* LiNaSO4 in I-4: DFT-PBEsol computed smallest direct gap 5.734 eV